First-principles data

Compound & Symmetry & Case & Functional & Remark & Result \\
\hline
Si(001)-(2×1) surface terminated with hydrogen except at the reaction site & - & band of the twist of GeH2 bonded to two Si (mixed with the wag of GeH2 bonded to two Si; one mode per cell) at the reacting site before the step Cl* + H* → HCl(g) (with one atom from each of two neighbouring top atoms that aren't dimerised (SiH-Cl and GeH-H); each site atom also has an outer H), 2.4 nm² cell & rev-vdW-DF2 & - & harmonic frequency 548 cm-1 \\
dissociative (e,2e) reaction of gas-phase MoFCl$_3$ leading to neutral MoFCl$_2$ and the Cl⁺ ion & - & - & CCSD(T)//ωB97X-D3(BJ) & not checked against measurements & 0 K thermochemical limit for the reaction 16.20 eV \\
the gas-phase dissociative electron attachment e⁻ + Mg(NCO)2 → Mg(NCO)⁻ + NCO & - & - & ωB97M-V//ωB97X-D3(BJ) & not checked against measurements & 0 K thermochemical limit for the reaction 3.10 eV \\
Cu & No. 225 & Ta_Cu-O_i pair, 108-site supercell, 4.13 Å apart, sharing 1 host neighbour, O beside 6 Cu & RPBE on rescaled r²SCAN geometries & not checked against measurements & binding energy of the complex (positive if association is favoured) 0.073 eV \\
amorphous HfO$_2$ with 6.7 OH/nm² & - & reaction O-[C6H11]* + Ru(EtCp)2 → O-Ru(EtCp)* + [C6H11]EtCp (Ru(EtCp)2 = bis(ethylcyclopentadienyl)ruthenium) at a full inhibitor layer of 3-hexyne (bound by hexyne + H* → C6H11*; 2.5 per nm²), 1.19 nm² cell & r²SCAN+rVV10 & not checked against measurements; one patch of a glass that a learned potential made & reaction energy with the products still adsorbed, referenced to the separated reactants 1.44 eV \\
single copper solute atom on a substitutional site 4.6 Å below the (110) surface of tantalum & - & - & r²SCAN+rVV10 on rescaled rev-vdW-DF2 geometries & the same calculation in rev-vdW-DF2 missed its lab check on pure metals & E$_{sub}$ (Cu replacing Ta, solid Cu and Ta as references) 0.71 eV \\
an isolated pair of neutral Ga and Ba atoms & - & lowest electronic state found, relative to the separate atoms & scalar-relativistic Hartree-Fock & not checked against measurements & interaction energy ΔE$_{int}$ at 1.3 Å 62.38 eV; interaction energy ΔE$_{int}$ at 1.4 Å 43.99 eV; interaction energy ΔE$_{int}$ at 1.5 Å 31.26 eV; interaction energy ΔE$_{int}$ at 1.6 Å 22.38 eV; interaction energy ΔE$_{int}$ at 1.8 Å 11.78 eV; interaction energy ΔE$_{int}$ at 2 Å 6.191 eV \\
gaseous RhF5 & - & - & ωB97M-V//PBE0-D3(BJ) & - & energy of the broken-symmetry singlet relative to the triplet 25.0 kJ/mol; energy of the quintet relative to the triplet 48.8 kJ/mol \\
aqueous cleavage of the Sn-O bond of Sn(CH3)(OH)2-OSn(OH)2CH3 (a cluster model of a tin-oxo resist) by H2PO4⁻ & - & 3 further explicit waters, etchant at 1 mol/L, a path on which the metal first binds the new group & PBE0-D3(BJ)/SMD//B3LYP-D4 & this method missed its lab check; includes the metal's uptake of water; the metal may hold too few waters; forms with a further bridge, which can be much lower, were left out & ΔG(separated reactants → reactant complex) at 25 °C -17.5 kJ mol⁻¹; free energy of intermediate 1 (bond not yet cleaved, new ligand other than water bound to the metal) at 25 °C with respect to the separated reactants -40.4 kJ mol⁻¹; G$_{rel}$ of intermediate 2 after coordination of a new non-water ligand to the metal and before bond cleavage (25 °C, reference: separated reactants) -26.0 kJ mol⁻¹; Gibbs free energy change from the isolated reactants to transition state 3 (tin–oxygen bond scission) at 25 °C -8.6 kJ mol⁻¹; relative Gibbs energy of the post-reaction complex (25 °C, separated reactants as zero) -16.7 kJ mol⁻¹ \\
bare Ru(0001) & - & reaction Hf(MeCp)2Me(OMe) → Hf(MeCp)2(OMe)* + Me* (Hf(MeCp)2Me(OMe) = methoxo(methyl)bis(methylcyclopentadienyl)hafnium) at a full inhibitor layer of trimethoxy(propyl)silane (bound by Si(nPr)(OMe)3 → SiC6H15O3* + ½ H2; 1.9 per nm²), 1.57 nm² cell & rev-vdW-DF2//r²SCAN+rVV10 & not checked against measurements; an unconfirmed saddle & apparent activation energy relative to the separated reactants 1.59 eV; activation barrier relative to the adsorbed state 2.26 eV; ΔE$_{TS}$, inhibited minus uninhibited surface, each at its best site 2.79 eV \\
monoclinic ZrO$_2$ (P21/c) alloyed with Ge at 6.25% of the metal sites & - & clamped to the polar phase's (001) plane at +2% biaxial strain, in its own lowest orientation, one quasi-random Zr30Ge2O64 cell & DFT (LDA) & not checked against measurements & mean static k value at fixed strain 19.5; ε$_{zz}$(0) at fixed strain, z along the film normal, long and twofold axes perpendicular to z 21.9; mean optical dielectric constant 5.24; smallest principal component of the clamped static dielectric tensor 16.7; intermediate principal low-frequency dielectric constant at constant strain, ionic plus electronic 19.9; greatest principal value of the static relative permittivity tensor at zero strain change 21.9 \\
amorphous phase of In-Ga-Zn-O with 3:1:2 cation stoichiometry & - & O atom (bonded to 1 In, 1 Ga and 1 Zn at 1.89 to 2.10 Å) (the higher in coupling of 2 such), defect-free, quenched sample 5 & DFT-r2SCAN & such values missed their lab check; a learned potential made the glass & ¹⁷O quadrupolar coupling constant C_Q 4.76 MHz; quadrupolar asymmetry parameter η$_Q$ 0.66 \\
Si–Si bond cleavage in the silicon cluster model SiH$_2$(SiH$_3$)-SiH$_3$ by OH⁻ in the presence of N(CH$_3$)$_4$⁺ in aqueous solution & - & 3 further explicit waters, etchant at 1 mol/L, its parts already together, associative path & LC-ωPBE-D3(BJ)/SMD//B3LYP-D4 & this method missed its lab check; in ωB97M-V/SMD it lies below a neighboring minimum, so is no barrier from that side & TS3 free energy referenced to the free reactants (H transfer, 25 °C) 41.5 kJ mol⁻¹ \\
amorphous InGaZnO4 (cooled at 3 K/ps) & - & In atom (bonded to 5 O; 3.83 Å from the defect) at an O vacancy holding one H (charge +1; as H on metal; the missing O was bonded to 3 Ga; nearest metals Ga at 1.6 Å, Ga at 2.1 Å, Ga at 2.7 Å, Ga at 2.8 Å and In at 3.3 Å) & LAK on r²SCAN geometries & such values missed their lab check, which had only other elements; a learned potential made the glass; includes a lasting rearrangement of the glass & quadrupole coupling constant C_Q of ¹¹⁵In -293 MHz \\
CCCCC adsorbate on Mo(321) & - & - & rev-vdW-DF2 & - & net Bader charge of the adsorbate -3.15 e; work function shift on adsorption at 1 adsorbate per 1.11 nm² 0.22 eV; wavenumber of the stiffest harmonic adsorbate mode 1103 cm-1 \\
Sc$_2$RuIn & No. 123 & r2SCAN structure & LAK + Boltzmann transport with a constant mean free path & not checked against measurements & orbital MR (B ⊥ I, Bλ = 100 T nm, three-axis average) 1.2 %; orbital MR (B ⊥ I, Bλ = 1000 T nm, three-axis average) 31 %; longitudinal orbital magnetoresistance Δρ/ρ at Bℓ = 100 T nm, averaged over three axes 0.28 %; longitudinal orbital magnetoresistance Δρ/ρ at Bℓ = 1000 T nm, averaged over three axes 3.4 % \\
BHOC(CF$_3$)(CHC(CF$_3$)(O)) on Ir(211) & - & - & rev-vdW-DF2 & - & net Bader charge of the adsorbate -0.41 e; work function shift on adsorption at 1 adsorbate per 1.82 nm² 0.21 eV; wavenumber of the stiffest harmonic adsorbate mode 3062 cm-1 \\
amorphous Al2O3 on amorphous SiO2 & - & interstitial H (charge +1; 0.4 Å into the amorphous Al2O3 from the interface; nearest its centre are H at 0.0 Å, O at 1.0 Å and O at 1.6 Å) in a stack & PBEsol on HSE06 geometries & atoms' shifts narrowly missed their lab check; one small model of the interface & initial-state O 1s core-electron binding energy shift (ΔCEBE) induced by the defect on one atom lying 3.2 Å from its centre, the higher in value of 2 classes at that radius 0.75 eV; defect-induced initial-state ΔE$_B$(O 1s) for one atom at a distance of 3.5 Å from the defect center 0.53 eV; change in O 1s binding energy on introducing the defect (initial-state model, 2-atom average at 3.6 Å from the defect centre) 0.75 eV \\
α-cristobalite SiO2(101) with 4.9 F per nm², after adsorbing 4.9 HF per nm² & - & 1.63 nm² cell & HSE06//r²SCAN+rVV10 & a rebuilt layer, which a real surface needn't reach & highest occupied state of the slab's upper half relative to the vacuum level -10.00 eV; LUMO energy of the top half of the slab with respect to the vacuum level -1.64 eV \\
gas-phase dissociation Mo(CO)5(PMe3)⁻ → Mo(CO)5⁻ + PMe3 & - & - & ωB97M-V//ωB97X-D3(BJ) & not checked against measurements; more diffuse functions might bind the anion more; the ion is at best metastable; a dipole-bound anion wouldn't show in this basis & ΔE$_{diss}$(0 K) 0.06 eV \\
anatase TiO2 with 5 Sn for Ti in 8 formula units & - & one quasi-random cell, stress-free, space group P2, the ideal anatase cell's axes a ≤ b & r²SCAN+rVV10 & not checked against measurements; includes local shifts around the defects & average polar shift of Ti in the a direction 0.003 angstrom; average Ti polar off-centering along b 0.003 angstrom; average polar displacement of Ti along c 0.000 angstrom; polarization estimated from nominal ionic charges 0.1 μC cm⁻² \\
amorphous phase of In-Ga-Zn-O with 1:1:4 cation stoichiometry & - & In atom (with a share of the trapped electrons; neighbours O at 2.16, 2.24 and 2.33 Å; nearest metal Zn at 2.65 Å; 4.11 Å from the defect) at an O vacancy holding one H (charge -1; as H on metal; the missing O was bonded to 1 Ga and 3 Zn; nearest metals Ga at 1.7 Å, Zn at 2.0 Å, Zn at 2.5 Å, Zn at 2.6 Å and Zn at 3.3 Å) & DFT-r2SCAN & not checked against measurements; a learned potential made the glass; it may ionize in a larger cell; metals trap two of the electrons, and in HSE06 such forms are almost never as stable as charge +1; includes a lasting rearrangement of the glass; without the cell's charged background, about 0.2 eV higher per unit of positive charge; with the core hole its sign may differ & initial-state ΔBE(In 1s) vs. the In mean in the defect-free film 0.23 eV; initial-state ΔBE(In 1s) vs. the same atom without the defect 0.24 eV \\
β-Si$_3$N$_4$ & No. 176 & $\mathrm{Rh_{i}}$ defect, net spin 1 μB at charge -2 and 0 μB at charge -3 & DFT-r2SCAN & one charge is never the lowest (negative U); the same atoms are lower as another defect & mass-weighted atomic displacement between the relaxed -2 and -3 charge states 1.92 amu^½ Å; ΔR$_{max}$ between charge states -2 and -3 0.25 angstrom \\
added Ir atom in a-Ni$_{50}$Zr$_{50}$ & - & relaxed from the largest voids, mean over sites & DFT-r2SCAN & not checked against measurements; a learned potential made the glass & solution energy relative to bulk Ir -1.26 eV; insertion energy at the transition state of the easiest hop, with respect to bulk Ir -0.33 eV \\